First-principles data

amorphous InGaZnO4 with 6.9 OH per nm², band of the bend of OH bonded to In and Zn (the higher in wavenumber of 2 such; one mode per cell) at the reacting site before the step O-H* + AlMe3 → O-AlMe2* + CH4, 1.2 nm² cell by rev-vdW-DF2 (remark: such values missed their lab check in r2SCAN+rVV10; one small patch, and a learned potential made the glass) => harmonic frequency 887 cm^-1
h-boron nitride, pair made of a boron monovacancy and an oxygen-on-nitrogen substitution, C_2v-symmetric defect with net charge -1, using the measured cell parameters by DFT-PBEsol => average distance between the defect O atom and 2 neighboring B atoms 1.372 Å
diffusive transport of tin along the Ir(111)/TiN(111) coincidence interface (TiN terminated by Ti), 16:13 coincidence cell, rotation angle 13.9°, TiN strained by 0.8% and 0.8% by RPBE (remark: the same calculation in r2SCAN missed its lab check; an idealized interface) => relative stability of substitutional Sn (energy above the lowest-energy Sn state there) 0.00 eV
clean (001)-oriented slab of monoclinic WO3, etch step SOCl2(g) → 2 Cl (each on 1 W) + SO (on 1 O) (SOCl2 breaking its S-Cl bond), surface unit cell of 1.08 nm² by RPBE//r2SCAN+rVV10 (remark: not checked against measurements) => activation barrier relative to the adsorbed state 0.87 eV, relative energy of the transition state, with the separated reactants as zero 1.29 eV, activation barrier in the reverse direction 0.15 eV, maximum energy climb along the reaction path, from any state to a later one 1.29 eV
c-indium(III) oxide, tellurium-on-oxygen substitution, charge +1, spin 1/2, about C1 symmetry, nucleus: O with 4 In at 2.17 to 2.26 Å, 3.51 Å from the atom with the most spin by hybrid DFT (HSE06) (remark: this charge is never the stable one) => ¹⁷O A_iso -32.4 MHz, axial component of the ¹⁷O hyperfine tensor, (A∥ − A_iso)/2 -5.70 MHz, ¹⁷O NQCC 2.24 MHz, nuclear quadrupole coupling asymmetry η 0.27, Voronoi spin population of the atom 0.040 electrons, integrated s spin density inside the atomic PAW sphere 0.004 electrons
baddeleyite-type hafnia, pair made of a zirconium-on-hafnium substitution and a fluorine-on-oxygen substitution, charge +1, on the O site with 3 Hf at 2.04 to 2.14 Å, atom: Hf with 6 O at 2.04 to 2.22 Å and 1 F at 2.18 Å, 2.2 Å from the defect by DFT (r2SCAN) => ground-state partial charge on hafnium from Bader analysis 2.67 e, Hf Bader charge variation ΔQ with respect to the perfect lattice 0.02 e
bare Mo(110) surface, C atom (in C8H21N2Si; bonded to 3 H and C; one of 6 alike) of reacted SiH2(NHtBu)2 (split into C8H21N2Si (on Mo) and H (on Mo)), 0.65 nm⁻² coverage by PBEsol ΔSCF on r2SCAN+rVV10 geometries (remark: its lab check passed, but had no case like this; other products may be lower) => BE(C 1s) relative to the Fermi edge with single-line experimental calibration 284.59 eV
am-Al2O3 with a surface OH concentration of 7.2 per nm², Hf atom (in a molecule with no bond to the surface; bonded to 12 C) of intact adsorbed HfCp2Me2, 0.90 nm⁻² coverage by PBEsol ΔSCF on r2SCAN+rVV10 geometries (remark: not checked against measurements; one small patch, and a learned potential made the glass; the surface is metastable, as it has a lower form; less sure for a transition metal in a compound) => core-level Hf 4f7/2 binding-energy shift (relative to Hf bonded to 12 C in gaseous HfCp2Me2) -0.70 eV
amorphous 1:4:1 indium-gallium-zinc oxide, Ga atom (bonded to 4 O; to 5 O without the defect; 2.46 Å from the defect) at interstitial H (charge -1; as a hydroxyl; nearest metals Ga at 2.4 Å, In at 2.4 Å, Ga at 2.5 Å, Zn at 2.6 Å and Ga at 2.7 Å) by DFT (r2SCAN) (remark: not checked against measurements; a learned potential made the glass; metals trap two of the electrons, and in HSE06 such forms are almost never as stable as charge +1; without the cell's charged background, about 0.2 eV higher per unit of positive charge; with the core hole its sign may differ) => initial-state ΔBE(Ga 1s) vs. the Ga mean in the defect-free film 0.22 eV, initial-state ΔBE(Ga 1s) vs. the same atom without the defect 0.04 eV
clean AlN(10-10) slab, band of the symmetric N-C stretch of CH3 bonded to N (the lower in wavenumber of 2 such; one mode per cell) at the reacting site after the step Hf(NMe2)4 → Hf(NMe2)3* + NMe2*, 0.9 nm² supercell by HSE06-D3(BJ) (remark: not checked against measurements; this method's intensities are noisy here, and weak ones by twofold or more; the product may have lower forms) => IR intensity per cell with the field normal to the surface 2.7 km/mol
the gas-phase ligand exchange SnCl4 + Ga(CH3)3 → Sn(CH3)Cl3 + Ga(CH3)2Cl by PW6B95-D3(BJ)//ωB97X-D3(BJ) (remark: not checked against measurements) => activation enthalpy ΔH‡ at 298 K for the singlet pathway from isolated reactants 11.8 kJ mol⁻¹
bare Au(111), ordered monolayer of the alkyne C6H10 (R-C≡CH → RCC* + ½ H2, R = butyl), 4.58 molecules per nm², 1 per cell by rev-vdW-DF2 (remark: without the herringbone reconstruction) => number of gauche defects in the chains 0 per cell, average number of bonds between adsorbate and surface, Nb 3 per molecule, average distance from the adsorbate's C to the surface Au atoms it is bonded to 2.29 Å
Nb(SH)4⁻ + SH channel of dissociative attachment to Nb(SH)5 in the gas phase by CCSD(T)//ωB97X-D3(BJ) (remark: not checked against measurements; a large triples correction; a ground state's spin is unsure) => thermochemical threshold at 0 K 0.24 eV
In-Ga-O in the amorphous phase (In:Ga at. ratio 1:2), Ga atom (bonded to 4 O at 1.80 to 1.90 Å) (the 3rd highest in coupling of 5 such), quenched, defect-free, sample ID 6 by LAK on r2SCAN geometries (remark: such values missed their lab check; a learned potential made the glass) => ⁷¹Ga quadrupole coupling constant (C_Q) 9.5 MHz
SiO2 on InGaZnO4 (both amorphous), O vacancy with added 2 H (charge +4; 6.0 Å into the amorphous InGaZnO4 from the interface; nearest its centre are O at 2.0 Å, O at 2.2 Å and H at 2.3 Å) in a stack by PBEsol on HSE06 geometries (remark: atoms' shifts narrowly missed their lab check; one small model of the interface; includes a wider rearrangement of the stack; an unsure alignment; the passivant doesn't stay bonded at the defect) => change in initial-state O 1s binding energy caused by the defect at one atom 3.6 Å from its centre 0.70 eV, change in initial-state O 1s binding energy caused by the defect at one atom 3.9 Å from its centre 0.59 eV, change in initial-state Zn 2p binding energy caused by the defect at one atom 4.1 Å from its centre 0.77 eV, change in initial-state O 1s binding energy caused by the defect at one atom 4.4 Å from its centre 1.09 eV, change in initial-state O 1s binding energy caused by the defect at one atom 5.0 Å from its centre 0.45 eV, change in initial-state In 3d binding energy caused by the defect at one atom 5.0 Å from its centre 0.54 eV
the reaction NH2* + O* → NH* + OH* on Sc/Si-terminated ScSi(010) (axes c < a < b) by r2SCAN+rVV10//rev-vdW-DF2 (remark: the same calculation in rev-vdW-DF2 missed its lab check) => reaction barrier referenced to the separately adsorbed reactants 1.21 eV
zinc sulphide (ZnS) [#216], S substituting for Zn at the Zn core of a 30° Shockley partial, Burgers vector 1/6⟨112⟩, line along ⟨110⟩, glide plane (111), core structure: glide set, unreconstructed, one defect per 15.2 Å of line by DFT (r2SCAN) (remark: not checked against measurements) => (+1/0) transition level above the bulk valence band maximum for the defect in bulk material 0.29 eV, (0/-1) transition level above the bulk valence band maximum for the defect in bulk material 1.50 eV, (-1/-2) transition level above the bulk valence band maximum for the defect in bulk material 1.82 eV
trisilylamine adsorbed on β-Si3N4(0001) with 6.0 OH and 6.0 NH per nm², coverage 0.67 per nm², intact by r2SCAN+rVV10 (remark: the surface is metastable, as it has a lower form) => minimum nonbonded Si(ads)···O(surf) distance 3.19 Å, largest adsorption-induced change in Si-N bond length 0.020 Å
reaction Rh(C2H4)2(Cp)* → Rh(C2H4)(Cp)* + C2H4* on Rh(211) precovered with 7.9 NH per nm², 1.78 nm² surface supercell by RPBE//rev-vdW-DF2 (remark: the layer rearranges into a higher form than its reference, and a lower one may exist; any barrier to entering the layer is left out) => transition-state energy relative to the gas-phase reactant 3.00 eV
SiH3N(CH3)2 on Ni/Si-terminated NiSi(111) + 1.9 Me-amd/nm² precoverage, 1.54 nm² cell, Me-amd: N,N'-dimethylacetamidinate by rev-vdW-DF2 (remark: this method missed its lab check on clean surfaces; the layer rearranges into a higher form than its reference, and a lower one may exist; an adsorbed state may be short-lived; the search may have missed a lower arrangement of the layer) => adsorbate binding energy (negative = attractive) -0.98 eV
α-quartz silica [#154], pair made of an oxygen monovacancy and a carbon-on-oxygen substitution, total spin moment of 1 μB in the -1 charge state and 0 μB in the -2 charge state by DFT (r2SCAN) (remark: this method missed its lab check) => ε(-1/-2) − Ev 5.45 eV, Ec − ε(-1/-2) 1.16 eV
hexagonal La2O3 [P-3m1], Cu on La's site, charge -1, spin 1/2, about Cs symmetry, nucleus: La with 7 O at 2.34 to 2.94 Å, 5.01 Å from the atom with the most spin by DD-PBE0 on HSE06 geometries (remark: hardly checked against measurements for such a metal; the isotropic part lacks core polarization) => ¹³⁹La isotropic hyperfine coupling constant 7.36 MHz, anisotropic HF constant b of ¹³⁹La (defined by A∥ = a + 2b) 2.34 MHz
wurtzite GaN [P63mc], Mg on Ga's site next to interstitial F, charge -1, spin 1/2, about Cs symmetry, nucleus: Ga with 4 N at 1.89 to 1.96 Å, 1.89 Å from the atom with the most spin by hybrid DFT (HSE06) (remark: the isotropic part lacks core polarization) => ⁶⁹Ga principal hyperfine coupling constant (smallest in magnitude) -94.8 MHz, ⁶⁹Ga A-tensor eigenvalue of intermediate magnitude -104 MHz, largest-magnitude principal value of the ⁶⁹Ga hyperfine tensor -105 MHz
(0001) facet of Ti5Si3, Si/Ti-terminated, with adsorbed NO, 1.44 nm² surface supercell by rev-vdW-DF2 (remark: the surface itself rearranges; at best metastable in rev-vdW-DF2; the program warned about an electronic state; may be far too high, as forms that rebuild the surface were set aside) => work function at a coverage of 9.0 per nm² 5.75 eV, mean Bader partial charge summed over each adsorbate, at 9.0 adsorbates per square nanometer -1.33 e